formula  symmetry  case  functional  remark  result
CaGa2Se4  #70  substitutional Si impurity at the Ga site, 32h site at (0.12, 0.26, 0.75), under the most favorable growth conditions for the defect  r2SCAN with HSE06 band edges  further charges may be stable  formation energy with Fermi level in mid gap 0.38 eV
α-quartz GeO2  #152  substitutional P impurity at the Ge site neighboring a Ge vacancy  r²SCAN  P_Ge–v_Ge can rearrange into a lower defect; v_Ge can rearrange into a lower defect  binding energy (positive if they attract) (P_Ge(+1) + v_Ge(-2) → P_Ge–v_Ge(-1)) 2.02 eV
CoxSc1−xPt3 (x = 0.75)  #221  disordered solid solution  r²SCAN  -  formation energy -0.36 eV per atom
CuVCl4  #10  -  r2SCAN+U+rVV10  -  layer work function 6.04 eV; layer net moment 2 μB per formula unit; layer thickness between outermost nuclei 2.90 Å; layer spacing in the crystal 5.74 Å; shortest contact between layers 3.58 Å
tetragonal YbC2  -  -  r²SCAN  -  nearest neighbours (C–C) 1.27 Å; nearest neighbours (Yb–C) 2.45 Å
Li2PdBr6  P-31m  -  r2SCAN+rVV10  -  energy above hull 0.0 meV/atom; cohesive energy 2.79 eV/atom; density 4.38 g/cm³
Heusler Ru2MnSn  -  (110) surface plane, outermost layer Ru2MnSn, subsurface Ru2MnSn  r²SCAN  -  moment within spheres of topmost atoms (Mn) 3.89 μB
Sr2CoO4  I4/mmm  (101) surface, ending in O over Sr  r²SCAN  -  work function 4.39 eV
Ba3Sr4O7  #71  self-localized electron  r²SCAN  no self-trapped carrier was found  trapping energy 0.00 eV
YSeF  P21/m  Mg on Y's site, site 2e at 0.54 0.25 0.37  r2SCAN with HSE06 band edges  further charges may be stable  emission width at 300 K (electron capture at charge 0) 0.42 eV
kesterite-type Ag2ZnGeS4  -  Ge vacancy  r2SCAN with HSE06 band edges  further charges may be stable  transition level above valence band (-1/-2) 1.51 eV; transition level below conduction band (-1/-2) 0.65 eV
cotunnite-type CaH2  -  (100) surface plane, outermost layer H, subsurface H and Ca  r²SCAN  -  tensile surface stress averaged over directions 0.8 N/m
ErCo2Si2  #139  neutral Co vacancy, Co-rich chemical potentials  r²SCAN  -  formation energy 1.68 eV
ThAu2Si2  #139  (001) surface plane, outermost layer half a plane of Au, subsurface Si  r²SCAN  -  outer atoms move out from slab middle (Au) -0.51 Å
Cr8P5  Amm2  (010) surface, ending in P over Cr and, on the other side, ending in Cr over Cr and P  r²SCAN  -  mean surface energy 1.24 J/m²; mean tensile surface stress averaged over directions -0.3 N/m
Ag2HgSnTe3S  #8  (010) surface plane, outermost layer Te, subsurface Ag  r2SCAN+rVV10  -  tensile surface stress averaged over directions 0.3 N/m
CaBi2O4  #12  -  r²SCAN  -  nearest neighbours (Bi–O) 2.14 Å; nearest neighbours (Ca–O) 2.33 Å
Ir3Si7  Im-3m  (110) surface, ending in IrSi over Si, from the bulk band edges  HSE  -  electron affinity 4.18 eV
monoclinic HfO2  P21/c  F on O's site next to Zr on Hf's site  r²SCAN  -  lowest energy found relative to the nearest pair (charge +1, 4.87 Å apart) 0.01 eV; lowest energy found relative to the nearest pair (charge +1, 4.98 Å apart) 0.02 eV
α-Ga4GeO8  -  Ga-on-Ge antisite defect  HSE  further charges may be stable  emission width at 300 K (electron capture at charge 0) 0.71 eV
Fe4Ir  #87  (101) surface plane, outermost layer Fe, subsurface Fe and Ir  r²SCAN  -  outer atoms move out from slab middle (Fe) -0.10 Å
PtSnTe  #198  (110) surface plane, outermost layer half a plane of Te, subsurface Pt2SnTe, from the bulk band edges  r²SCAN  -  ionization energy 5.00 eV
Sc2GeO5  #15  (10-1) surface plane, outermost layer O, subsurface ScO, from the bulk band edges  HSE  -  ionization energy 8.66 eV
YPtSi  #62  (001) surface plane, outermost layer PtSi, subsurface Y  r²SCAN  -  tensile surface stress averaged over directions 1.7 N/m
MoTe2  #187  substitutional W impurity at the Mo site, 2h position, fractional coordinates 1/3, 2/3, 0.32, in the growth environment where the defect forms most easily  r2SCAN+rVV10 with HSE06 band edges  further charges may be stable  formation energy with Fermi level at valence band top (charge 0) 0.14 eV
InAlSb2  #160  substitutional Sn impurity at the In site, under the most favorable growth conditions for the defect  r2SCAN+rVV10 with HSE06 band edges  further charges may be stable  formation energy with Fermi level in mid gap 0.35 eV
Bi2NiGaO6  #146  (0001) surface plane, outermost layer Bi, subsurface 3 O  r²SCAN  -  work function 3.89 eV
Fe(BF4)2  #12  (110) surface plane, outermost layer F, subsurface F and B, from the bulk band edges  HSE  -  ionization energy 8.27 eV
SrCuV2O7  #62  (100) surface plane, outermost layer O, subsurface O and V, from the bulk band edges  r²SCAN  -  electron affinity 7.14 eV
ZnSe  -  Se vacancy neighboring H at an interstitial site  HSE  -  binding energy (positive if they attract) (v_Se(0) + H_i(+1) → v_Se–H_i(+1)) 2.16 eV; binding energy (positive if they attract) (v_Se(0) + H_i(-1) → v_Se–H_i(-1)) 1.54 eV
HfZrO4  Pc  Al on Zr's site next to La on Zr's site, an ordered alloy  r²SCAN  the host may rearrange around Al_Zr–La_Zr(0)  transition level above valence band (0/-2) 0.76 eV
Sc2Zn3  #63  (001) surface plane, outermost layer Sc2Zn3, subsurface Sc2Zn3  r²SCAN  -  work function 4.00 eV